Computed values

PBEsol+DMFT run on SrCu₂O₃ in Pmmn, +0.8% biaxial strain in the (010) plane finished: largest lasting magnetic moment of any d shell in the paramagnetic regime = 0.791 μ_B, maximum instantaneous local moment of a d shell = 0.919 μ_B
PET-MAD-S 1.6 (machine-learned potential) run on ordered Hf₂Sc₀.₅Ga₀.₅N in P6̄m2, +2% uniaxial strain along [1-100] finished: mean atomic volume = 16.9 Å3/atom